DFT results

crystal; symmetry; theory; remark; excess enthalpy over a mechanical mixture of P-43n Ag3AsO4 and P-43n Ag3NO4 [meV/atom]
Ag6AsNO8; P23, no. 195; PBE; doubtful: the cell and its end members may not have kept one structure; 13.08